Formula; Space group; Functional; Formation energy from the elements [eV atom⁻¹]
hexagonal C2 Ga1 V3; P6₃/mmc; rVV10; -0.50